- Ti6InSb (Amm2): r2SCAN DOS(E_F) 0.59 per eV per atom